Computed values

RPBE run on Co3Ag3Ga2 [Pmmm] (remark: doubtful: it includes the strain energy of another functional's geometry) finished: formation enthalpy = 0.17 eV/atom